{"formula": "a-InGaZnO4 (cooling rate 3 K/ps)", "case": "Ga atom (bonded to 4 O; 3.93 Å from the defect) at an O vacancy holding one H (charge +1; as H on metal; the missing O was bonded to 1 In, 1 Ga and 2 Zn; nearest metals Zn at 1.8 Å, In at 2.2 Å, Zn at 2.3 Å, Zn at 3.0 Å and Ga at 3.1 Å)", "xc": "r2SCAN meta-GGA", "remark": "such values missed their lab check; a learned potential made the glass", "quadrupole coupling C_Q of ⁷¹Ga [MHz]": -16.4, "field-gradient asymmetry η": 0.46}